Rh5MgSc4 in P4/mmm, No. 123, (001) surface plane, terminated by Rh over Sc / r2SCAN / work function: 3.97 eV
Heusler AlHfNi2 in Fm-3m, No. 225, (111) surface plane, terminated by Hf over Ni / r2SCAN / work function: 2.81 eV
RuZr3O in Cmcm, No. 63, (021) surface plane, terminated by Zr over O / r2SCAN / work function: 3.14 eV
D03-ordered CoFe3, (100) surface plane, terminated by FeCo over 2 Fe / r2SCAN / work function: 3.68 eV